Calculated properties

[r2SCAN] Mg2Si2As3P (space group #5), neutral missing Mg atom (VMg): change in net spin moment caused by a single vacancy = 1.99 μ_B
[r2SCAN] LiY2SbO6 (space group P21/c), neutral O vacancy: change in net spin moment caused by a single vacancy = 0.00 μ_B
[r2SCAN+rVV10] K4AgAsSe (space group #160), neutral missing Ag atom (VAg): change in net spin moment caused by a single vacancy = 1 μ_B
[r2SCAN] MgTiN2 (space group #62), neutral missing N atom (VN): change in net spin moment caused by a single vacancy = 0.00 μ_B
[r2SCAN+rVV10] Cd6Te5S (space group #157), neutral missing Cd atom (VCd): change in net spin moment caused by a single vacancy = 0.00 μ_B
[r2SCAN] PaVO5 (space group P21/c), neutral O vacancy: change in net spin moment caused by a single vacancy = 2 μ_B
[r2SCAN] Ba3GaN3 (space group #12), neutral missing N atom (VN): change in net spin moment caused by a single vacancy = 0.00 μ_B
[LDA] GaTh2N2 (space group #129), neutral missing Ga atom (VGa): change in net spin moment caused by a single vacancy = 0.00 μ_B
[r2SCAN] ZnSnP2 (space group #112), neutral missing Zn atom (VZn): change in net spin moment caused by a single vacancy = 0.00 μ_B
[r2SCAN] Sc4Cu3Ag (space group #229), neutral missing Cu atom (VCu): change in net spin moment caused by a single vacancy = 0.00 μ_B
[r2SCAN] Li8Hf3TiN8 (space group Pm), neutral N vacancy: change in net spin moment caused by a single vacancy = 0.99 μ_B
[r2SCAN+rVV10] La2Sn2O7 (space group Fd-3m), neutral O vacancy: change in net spin moment caused by a single vacancy = 0.00 μ_B